Calculated properties

MoSe2 (P-6m2), at 0.5 GPa
functional: HSE06+BSE
median ħω of optical transitions: 3.702 eV

orthorhombic PbHgS₂ (lead mercury sulfide) (No. 38), at 4 GPa
functional: rMS-RPBEl
N(E) within ~0.2 eV of EF: 0.243 states/eV per atom
mean carrier speed at the Fermi energy: 5.049 10⁵ m/s